DFT results

At the r²SCAN+rVV10 level, Si-doped 2H-WSe2 (P63/mmc) with 2.08% of Se sites substituted (6.7×10²⁰ cm⁻³) (bulk layered, periodic doping with neutral dopants, undoped r2SCAN+rVV10 lattice constants kept, 3m site) (remark: not checked against measurements) shows an average Si nearest-neighbor distance of 2.504 angstrom, a shortest nearest-neighbour bond length at the silicon atom of 2.399 angstrom, a longest bond length around Si of 2.819 angstrom, a shift of Si away from its nominal lattice site of 0.40 angstrom and an average first-shell distance around the replaced atom in the undoped lattice of 2.533 angstrom.
At the DFT (r2SCAN) level, the P-4m2 phase of GaAlAs2 with silicon substituted for 6.25% of its aluminum atoms (6.8×10²⁰ dopants per cm³) (ordered alloy phase, neutral dopant superlattice, r2SCAN cell parameters of the undoped host, -42m symmetry at the dopant) (remark: not checked against measurements) shows an average Si nearest-neighbor distance of 2.396 angstrom, a shift of Si away from its nominal lattice site of 0.00 angstrom and an average first-shell distance around the replaced atom in the undoped lattice of 2.454 angstrom.